First-principles data

* MoTa7 [R-3m], +3.6% axial strain in the [1-100] direction: r2SCAN mean transverse normal strain -1.241 %
* Ti [P6/mmm], +1% uniaxial strain along [0001]: r2SCAN mean transverse normal strain -0.175 %
* 3R-gallium selenide, +0.8% axial strain in the [1-100] direction: HSE06+D3 mean transverse normal strain -0.225 %
* CoMo2 [I4/mcm], -1.5% axial strain in the [110] direction: r2SCAN mean transverse normal strain 0.517 %
* Pt3Ni [P4/mmm], -0.8% uniaxial strain along [001]: PBEsol mean transverse normal strain 0.298 %
* rhombohedral phosphorus, +1% axial strain in the [1-100] direction: r²SCAN+D3(BJ) mean transverse normal strain -0.288 %
* Fe4RuTi5 [P4/mmm], +2.4% axial strain in the [110] direction: r2SCAN mean transverse normal strain -0.655 %
* Al3Co2Fe2Si [P4/mmm], -1% axial strain in the [001] direction: PBEsol mean transverse normal strain 0.292 %